ωB97M-V without VV10//ωB97X-D3(BJ) gives gaseous PhCN (name: benzonitrile) a permanent electric dipole moment of 4.67 D and a mean static electronic polarizability ⟨α⟩ of 12.9 Å^3.

r2SCAN predicts that an O atom (bonded to 1 In, 1 Ga and 1 Zn; to 1 In, 1 Ga and 2 Zn without the defect; 1.51 Å from the defect) at interstitial H (charge -1; as a hydroxyl; nearest metals Ga at 2.3 Å, Zn at 2.4 Å, Zn at 2.5 Å, Ga at 2.6 Å and In at 2.8 Å) in a-InGaZnO (In:Ga:Zn = 1:1:2) (remark: such values missed their lab check; a learned potential made the glass; metals trap two of the electrons, and in HSE06 such forms are almost never as stable as charge +1; includes a lasting rearrangement of the glass; the sign means little, as η is near 1) has a C_Q (e²qQ/h) of ¹⁷O of 2.42 MHz and a ηQ of 0.97.